Simulation summary

vdW-DF-cx predicts that the (010) facet of Pd₄Te in #43 (9.9 Å thick film) (remark: doubtful: it includes the strain energy of another functional's geometry) has a surface energy σ of 1.6 J/m2. PBEsol predicts that the (100) facet of SrIrBN in #129 (5.6 Å thick film) has a surface energy σ of 1.7 J/m2. HSE06 gives the (001) surface of wolframite-type MgMoO4 in P2/c (7.3 Å film) a surface energy σ of 1.0 J/m2. HSEsol predicts that the (100) surface of Pt3Si in Pnma (8.3 Å film) (remark: doubtful: it includes the strain energy of another functional's geometry) has a surface energy σ of 2.0 J/m2. PBEsol predicts that the (001) facet of VPd in #129 (5.9 Å thick film) has a surface energy σ of 1.9 J/m2. WC gives the (100) facet of FePd₃ in #139 (7.7 Å thick film) (remark: doubtful: it includes the strain energy of another functional's geometry) a surface energy σ of 2.0 J/m2. PET-OMat-S (machine-learned potential) gives the (110) facet of Mn₄FePtNi₄ in #99 (8.2 Å thick film) a surface energy σ of 1.9 J/m2. r2SCAN gives the (010) facet of Y₃Pt₂Si₃ in #63 (10.3 Å thick film) a surface energy σ of 1.1 J/m2.